First-principles data

Crystal	System	Functional	Remark	Initial-state chemical shift of the O 1s binding energy from its mean in the defect-free film [eV]	Initial-state contribution to the O 1s binding energy shift, referenced to the same atom with no defect present [eV]
amorphous InGaZnO₄ quenched at 3 K/ps	O atom (bonded to 2 In and 2 Ga; to 1 In and 2 Ga without the defect; 3.13 Å from the defect) at an O vacancy holding one H (charge +1; as H on metal; the missing O was bonded to 2 In, 1 Ga and 1 Zn; nearest metals In at 2.1 Å, Zn at 2.2 Å, Ga at 2.2 Å, In at 2.8 Å and Ga at 3.3 Å)	r²SCAN	not checked against measurements; a learned potential made the glass; includes a lasting rearrangement of the glass; without the cell's charged background, about 0.2 eV higher per unit of positive charge; with the core hole its sign may differ	0.48	0.27